DFT results

Crystal	Space group	Case	Theory	Remark	Result
wurtzite ZnO doped with 4.17% Cd on the cation sites	-	stress-free, one quasi-random Zn46Cd2O48 cell	r2SCAN meta-GGA	not checked against measurements	unit-cell edge length a 3.251 angstrom; c 5.233 angstrom
gas-phase reaction SiCl(CH3)3 + B(OH)(OSiH3)2 → Si(CH3)3(OB(OSiH3)2) + HCl	-	second reactant: a molecular model of boron's hydroxyl; surface modeled: silica	ωB97X-D3(BJ)	-	entropy of reaction at 298 K and 1 bar -27.1 J/(mol K); zero-point vibrational energy contribution to the heat of reaction -11.4 kJ mol⁻¹
protolytic elimination of HCl from GeCl4 + HI to form GeCl3I in the gas phase	-	-	ωB97M-V//ωB97X-D3(BJ)	-	Eckart-barrier tunneling enhancement factor at the highest saddle point at 100 °C 1.3; Eckart-barrier tunneling enhancement factor at the highest saddle point at 200 °C 1.2; Eckart-barrier tunneling enhancement factor at the highest saddle point at 300 °C 1.1; Eckart-barrier tunneling enhancement factor at the highest saddle point at 400 °C 1.1
HZO	Pc	Cu substituting for Hf, polar orthorhombic phase, Hf and Zr in alternate (001) planes, charge 0, spin 3/2, about C1 symmetry, nucleus: Cu with 6 O at 1.96 to 2.17 Å, part of the defect and with the most spin	r2SCAN on HSE06 geometries	not checked against measurements; a lower, rearranged state exists	⁶³Cu NQCC (eQV_zz/h) -3.73 MHz
amorphous In-Ga-O with In:Ga = 1:1	-	In atom (bonded to 6 O; 3.16 Å from the defect) at interstitial H (charge +1; as a hydroxyl; nearest metals Ga at 2.4 Å, In at 2.6 Å, Ga at 2.9 Å, In at 3.0 Å and In at 3.2 Å)	LAK on r2SCAN geometries	such values missed their lab check, which had only other elements; a learned potential made the glass; the sign means little, as η is near 1	¹¹⁵In NMR quadrupolar coupling parameter C_Q 195 MHz
aqueous conversion of [NbO(C2H4NO2)(OH)2(H2O)] (distorted octahedral, singlet, ligand bound by 1 amine N and 1 carboxyl O) to [NbO(C2H4NO2)(OH)2] (square pyramidal, singlet, ligand bound by 1 amine N and 1 carboxyl O)	-	balanced by liquid water; ligand, in any protonation state: glycinate	LC-ωPBE-D3(BJ)/SMD//B3LYP-D4 with no outer waters	not checked against measurements	standard-state Gibbs free energy change (25 °C) 7.9 kJ mol⁻¹
low-density a-InGaZnO4 model with ρ = 5.53 g·cm⁻³	-	In atom (bonded to 5 O; 3.26 Å from the defect) at an O vacancy holding one H (charge +1; as H on metal; the missing O was bonded to 2 In and 1 Ga; nearest metals In at 2.0 Å, In at 2.2 Å, Ga at 2.9 Å, Ga at 3.1 Å and Zn at 3.2 Å)	HSE06 on r2SCAN geometries	such values missed their lab check, which had only other elements; a learned potential made the glass	¹¹⁵In NMR quadrupolar coupling parameter C_Q -75 MHz
rock-salt MgO with 2 Be for Mg in 16 formula units	-	one quasi-random cell, (111) film at -1% biaxial strain, space group P1, pseudocubic axes a ≤ b ≤ c	DFT (PBEsol)	not checked against measurements; includes local shifts around the defects	average Mg polar off-centering along a 0.026 angstrom; mean polar displacement Δ_Mg along b 0.026 angstrom; polar displacement parallel to c averaged over magnesium sites 0.010 angstrom; polarization P from ionic displacements and formal charges 18.3 μC/cm²
dimer-reconstructed Si(100)-(2×1) surface with each dimer atom capped by one Cl	-	etch step (*Si)2SiCl2 + HCl(g) → (*Si)SiCl3 + *SiH (HCl breaking the Si-Si back bond; once the site has reacted with 1 Cl2), 1.18 nm² cell	r2SCAN+rVV10	includes the strain of a crowded layer	Si-Cl distance of the newly formed bond in the product 2.04 angstrom; Si-H distance of the newly formed bond in the product 1.48 angstrom
Ru(cymene)(chd) adsorbed on Ru(0001)	-	chd: 1,3-cyclohexadiene, cymene: p-cymene	rev-vdW-DF2	-	vibrational zero-point energy change accompanying adsorption -0.14 eV; total net Bader charge summed over the adsorbate atoms -0.09 e; Δφ on adsorption at 1.59 nm² per adsorbate -1.34 eV; maximum harmonic vibrational wavenumber of the adsorbate 3084 cm^-1
gas-phase reaction Lu(OMe)3 → LuH(OMe)2 + HCHO	-	-	CCSD(T)//PBE0-D3(BJ)	not checked against measurements; the saddle lies below the separated products	one-step activation enthalpy at 298 K 164.4 kJ mol⁻¹
tetragonal SrTiO3	I4/mcm	Cu on Ti's site, charge -1, spin 1, about C1 symmetry, nucleus: Ti with 6 O at 1.91 to 2.01 Å, 3.9 Å from the atom with the most spin, mean of 3 alike	HSE06 hybrid DFT	hardly checked against measurements for such a metal; some of the distortion may be the host's own	⁴⁷Ti principal hyperfine coupling constant (smallest in magnitude) -3.41 MHz; principal titanium-47 hyperfine parameter of intermediate magnitude -3.45 MHz; principal value of A(⁴⁷Ti) with the largest magnitude -6.14 MHz; core correction A1c to the isotropic ⁴⁷Ti HFCC 0.30 MHz
amorphous In-Zn oxide (In:Zn = 1:3)	-	O atom (neighbours Zn at 2.00 Å (which has 5 O), In at 2.03 Å (5 O), In at 2.05 Å (4 O); 2.31 Å from the defect) at an O vacancy (charge +2; the missing O was bonded to 2 In and 2 Zn; nearest metals In at 2.1 Å, Zn at 2.6 Å, Zn at 2.6 Å, In at 2.7 Å and Zn at 3.2 Å)	LAK with a full core hole on r2SCAN geometries	such values missed their lab check; a learned potential made the glass; includes a lasting rearrangement of the glass	ΔE_onset (O K-edge XAS, relative to the same atom without the defect) -1.20 eV; centre-of-gravity shift of the O K-edge absorption spectrum with respect to the same atom in the defect-free cell 0.08 eV
F adsorbed on clean Cu(111), coverage 4.6 nm⁻²	-	reaction F(g) → F(surface), 0.66 nm² cell	r2SCAN+rVV10	this method missed its lab check	mean reaction energy between zero coverage and this coverage -4.04 eV
zinc-blende gallium phosphide	F-43m	P-site vacancy, charge 0, spin 1/2, about Cs symmetry, nucleus: Ga with 3 P at 2.35 to 2.41 Å, with the most spin, mean of 2 alike	PBEsol on HSE06 geometries	this charge is never the stable one; the isotropic part lacks core polarization	⁶⁹Ga isotropic hyperfine coupling 561 MHz; anisotropic part (A∥ − a_iso)/2 of the ⁶⁹Ga hyperfine interaction 26.8 MHz
α-cristobalite SiO2(101) with 4.9 single silanols per nm²	-	band of the bend of OH bonded to Si (the lower in wavenumber of 2 such; one mode per cell) at the reacting site after the step O-HfCl3* + H2O → O-HfCl2(OH)* + HCl (earlier: HfCl4 binds at O-H and loses Cl as HCl), 1.6 nm² cell	rev-vdW-DF2	not checked against measurements; the product may have lower forms; less sure, as it couples to atoms that were held	surface-normal component of the infrared intensity per cell 34 km/mol